Calculated properties

compound  space group  system  theory  remark  result  measured
C8H20Cu2I2N4S4  P-1, triclinic  under 2 GPa  rVV10  doubtful  m_e* 4.63 m0  -
MgZnO2 (magnesium zinc oxide)  Pm, monoclinic  -  GGA-PBEsol  -  cell volume per atom 12 Å^3/atom  -
BaO3Sb  C2/m, monoclinic  uniaxially strained by +0.75% along [001]  GGA-PBEsol  -  cell volume per atom 15 Å^3/atom  -
R-Nb2O5  C2/m  -2% biaxial strain in the (010) plane  TASK  -  m_e* 0.61 m0  Nb2O5 (α): electron mass = 4 m_e (oxygen-deficient, n-type, Seebeck effect)
C4H4N8O2  P21/c  at 3 GPa  N12-SX  -  calculated energy gap 3.2 eV  -
C10H12As2O4  P-1  -  rVV10  -  Hill shear modulus 4.78 GPa; Young's modulus (Voigt–Reuss–Hill average) 12.82 GPa; Poisson's ratio from the Hill-averaged bulk and shear moduli 0.340  -
Ta5Mo2 intermetallic  C2/m, monoclinic  -  GGA-PBEsol  -  lowest zone-center optical phonon frequency (negative if imaginary) 93.75 cm^-1  -
Hg2Pt2Ga intermetallic  Immm, orthorhombic  -  GGA-PBEsol  -  cell volume per atom 18 Å^3/atom  -